| compound | symmetry | system | functional | remark | change in fault energy per 1% of sites, estimated for a dilute random solid solution [mJ/m²] |
|---|---|---|---|---|---|
| rhenium | P63/mmc, No. 194 | substitutional La solute on the Re site at the (0001) deformation fault (I2) | r²SCAN | this method missed its lab check; the reference site may not be converged | -37.4 |